Ca2La3Ru (Immm, orthorhombic) by r2SCAN => interband ε2 (0.5 eV) 75, interband ε2 (0.75 eV) 48, interband ε2 (1 eV) 31, interband ε2 (1.25 eV) 23, interband ε2 (1.5 eV) 20, interband ε2 (2 eV) 13
TaPd4Zn5 (P4/mmm, tetragonal) by r2SCAN => interband ε2 (0.5 eV) 74, interband ε2 (0.75 eV) 60, interband ε2 (1 eV) 41, interband ε2 (1.25 eV) 30, interband ε2 (1.5 eV) 22, interband ε2 (2 eV) 15